At the PBEsol level, the Co-Cu-Sn compound CoCu2Sn2 in P-6m2, no. 187 shows an elastic constant C33 of 270.4 GPa, an elastic constant C44 of 52.89 GPa, a Poisson's ratio (Hill average) of 0.300, a longitudinal speed of sound in a polycrystal of 4.840 km/s, a transverse speed of sound in a polycrystal of 2.586 km/s and an elastic Debye temperature of 342.6 K.
According to r2SCAN, Y10PN in P2/m (+1% biaxial strain in the (001) plane) (remark: without LO-TO splitting) has a top optical phonon of 379 cm⁻¹.